Calculated properties

crystal; space group; case; method; remark; Q (V_Si mechanism, equilibrium, Ti-rich, from the most stable site) [eV]; Q (V_Si mechanism, equilibrium, Si-rich, from the most stable site) [eV]
orthorhombic titanium silicide (TiSi); Pnma; Ni solute, rich limits set by the pure elements or spontaneous vacancies, ignoring other compounds; PBEsol on r²SCAN geometries; "the same calculation in r2SCAN missed its lab check; this route is in doubt"; 3.97; 6.07